According to r2SCAN+rVV10, an M-phase (P21/c) Hf0.5Zr0.5O2 (-111) film with 6 layers of metal ions and vacuum on both sides (Hf and Zr in alternate planes, with 2 H2O taken up on each face, doped with 1 Si for Hf per 44 Å² cell, dopants in the outermost cation layer at the face with the higher vacuum level before doping) (remark: not checked against measurements; includes a lasting rearrangement of the host) has a mean effective co-ordination number of silicon of 4.8, an average bond length d_avg at the Si site of 1.723 Å, an average net Bader charge per Si atom of 3.23 e and an average change in bond vectors far from the dopants of 0.01 Å.